Li₂HfMoO₆ (lithium hafnium molybdenum oxide) in R3, No. 146 by PBEsol (remark: doubtful) => electron effective mass m* 2.55 m_e
Ge3Si in R3m, +3.6% shear strain between [0001] and [11-20] by Tersoff (force field) => strain-induced change in total energy 4.630 meV/atom, tangential stress 1.867 GPa
Cu₂MnSnTe₄ (copper manganese tin telluride) in I4̄2m, No. 121 by r2SCAN => average DOS within approximately ±0.2 eV of the Fermi level 0.091 states/eV per atom, spin polarization near the Fermi level -1.34 %, maximum local spin moment 4.218 μB
YSc₂N₃ (yttrium scandium nitride) in I4/mmm, No. 139, +0.8% (001) biaxial strain by PBEsol => wavenumber of the lowest-lying optical phonon at the Brillouin zone centre (negative if imaginary) 140.6 cm^-1
PdFe₃F₈ (palladium iron fluoride) in P1, No. 1 by PBE+U => maximum local spin moment 3.820 μB
Pt-Hg-In compound PtHgIn in P3m1, No. 156, P3m1 atomic arrangement with 33% mixed pairs by LDA => average DOS within approximately ±0.4 eV of the Fermi level 0.389 states/eV per atom
Ir2CoAl3 in C2/m, +1.2% uniaxial strain along [010] by PBE (remark: doubtful) => average DOS within approximately ±0.4 eV of the Fermi level 0.338 states/eV per atom, spin polarization near the Fermi level 8.47 %
SnSi₅ (tin silicide) in P3m1, No. 156 by GFN1-xTB (tight binding) => elastic stiffness coefficient c44 30.51 GPa, VRH Poisson's ratio 0.297, calculated Vickers hardness (empirical relation) 5.388 GPa, speed of sound (longitudinal, polycrystalline) 6.348 km/s, isotropic aggregate VS 3.412 km/s, ΘD (elastic) 396.6 K
magnesium germanium diarsenide in I4̄2d, No. 122, keeping the MgSiAs₂ lattice by HSE06@PBE => calculated smallest valence-to-conduction band gap at the same k-point 1.592 eV
hafnium zirconate in P4̄m2, No. 115, -1.5% strain applied along the [001] axis by PBE => strain-induced change in total energy 2.334 meV/atom, uniaxial stress σ (positive in tension) -4.254 GPa
vanadium monocarbide in Fm3̄m, No. 225, keeping the TaC lattice by optB86b-vdW => D(EF) 0.812 states/eV per atom, Fermi velocity averaged over the Fermi surface 3.527 10⁵ m/s, maximum local spin moment 0.000 μB
Na₂PtC₂ (sodium platinum carbide) in P3̄m1, No. 164 by HSE06@PBE => calculated smallest valence-to-conduction band gap at the same k-point 1.058 eV